[r²SCAN+rVV10//rev-vdW-DF2] titanium tetrafluoride (Pnma) (remark: has imaginary modes; on a k-mesh that can miss the band edges): calculated band gap = 4.78 eV
[r²SCAN+rVV10] wurtzite GaN containing 50 at.% lutetium relative to total cations, zero external stress, random alloy modelled by one Ga24Lu24N48 SQS (remark: the same calculation in HSE06 missed its lab check): calculated band gap (counting any defect levels) = 2.40 eV